Simulation summary

Ge2COS (Cc) was studied in MS2, where its hole mass (harmonic mean over directions) equals 1.613 m_e.

Within r2SCAN, Zr2TiTaSi4 (Pmm2, #25) is found to have a formation energy of -0.49 eV per atom.

RbK2VO4 (P-1, #2) was studied in PBE+U, where its lattice constant a equals 6.308 Å, its lattice constant b equals 6.317 Å and its lattice constant c equals 8.043 Å.

Pt2IrNiSi4 (Pm, #6) was studied in PET-MAD-S 1.6 (machine-learned potential), where its volume equals 14.1 Å³ per atom.

Al6AsSb5 (Pm) was studied in PBEsol, where its mean distance from the Al site to its 4 nearest neighbours equals 2.638 Å.

Zn2SnSiO6 (R3) was studied in PBE, where its formation energy equals -1.68 eV per atom.

HfSnO4 (P-3m1, #164) (+2% biaxial strain in the (0001) plane) was studied in PBE+D3(BJ), where its theoretical smallest direct gap equals 1.993 eV.

Within PBE+SOC, ordered Sn0.5Ge0.5Se (P21/m, #11) (remark: doubtful: it includes the strain energy of another functional's geometry) is found to have a formation energy of -0.34 eV per atom.